{"compound": "SrBi(BF4)F6", "space_group": "P21/c", "method": "DFT-HSE06", "computed band-gap energy [eV]": 4.95}
{"compound": "Sr4MnRe2O12", "space_group": "R-3m", "method": "DFT-HSE06", "computed band-gap energy [eV]": 1.54}